Calculated properties

Calculations on RbF2 (I4/mmm) (+2% uniaxial strain along [100]) with hybrid DFT (HSE06) yield a theoretical electronic band gap of 0.00 eV. Calculations on C2F4 (P2_1/c) (at 3 GPa) with rVV10 yield a theoretical electronic band gap of 4.92 eV. Calculations on MgTi2O4 (Fd-3m) (+1% biaxial strain in the (110) plane) with LDA+U yield a theoretical electronic band gap of 0.00 eV. With HISS, we obtain for CoSiSO2 (Pmc21) (at 4 GPa) a theoretical electronic band gap of 3.72 eV. Calculations on Sn4Ge3Si3 (R3m) with hybrid DFT (HSE06) (remark: doubtful) yield a theoretical electronic band gap of 0.25 eV. With hybrid DFT (HSE06), we obtain for TaMo5 (P2/m) a theoretical electronic band gap of 0.00 eV. Calculations on ZrAuZn4 (P6/mmm) (+1.6% biaxial (11-20) strain at constant perpendicular cell length) with DFT (PBEsol) yield a theoretical electronic band gap of 0.00 eV. Calculations on La2W4Pb2SiGeC2 (I4mm) with HISS yield a theoretical electronic band gap of 0.00 eV. Calculations on NbPd2Zn (I4/mmm) with hybrid DFT (HSE06) yield a theoretical electronic band gap of 0.00 eV. With r2SCAN+SOC, we obtain for TaMo2Si2C5 (P3m1) a theoretical electronic band gap of 0.00 eV. With r2SCAN+SOC, we obtain for ZrNbW2Ge2 (P4mm) a theoretical electronic band gap of 0.00 eV. With DFT (PBEsol), we obtain for RbBeCl3 (Cmc2_1) a theoretical electronic band gap of 5.29 eV.